ordered Si0.5Ge0.5 (P3m1)
functional: Tersoff (force field)
volume: 21.3 Å³/atom

PdAu (R-3m), (0001) in-plane biaxial strain of -1%
functional: PET-MAD-S 1.6 (machine-learned potential)
volume: 16.2 Å³/atom

Hf5ZrCN5 (Cm), -0.8% strain applied along the [001] axis
functional: PBEsol
volume: 11.6 Å³/atom

Ti3NiSi4 (Pm)
functional: LDA
volume: 13.5 Å³/atom